Simulation summary

## ordered Ba0.5Sr0.5Mg2 (space group F-43m)
optB88-vdW results
density of electronic states g(E) within roughly 0.4 eV on either side of the Fermi level: 0.834 states/eV per atom